Computed values

When an O atom (bonded to 2 In and 2 Ga; 2.70 Å from the defect) at an O vacancy holding one H (charge +1; as H on metal; the missing O was bonded to 3 In and 1 Zn; nearest metals In at 2.1 Å, In at 2.3 Å, In at 2.4 Å, Zn at 2.4 Å and Zn at 3.0 Å) in non-crystalline InGaZnO4 is calculated with HSE06 on r2SCAN geometries (remark: such values missed their lab check; a learned potential made the glass), the ¹⁷O C_Q is 2.06 MHz.